DFT results

Q: What does DD-RSH-CAM give for an iron dopant on a lithium site in ferroelectric LiNbO3 (R3c) (remark: this charge state isn't settled)?
A: The distance from the Fe atom to its nearest neighbour, O (charge -3) is 2.02 Å and the displacement of the Fe atom from the lattice site (charge -3) is 0.06 Å.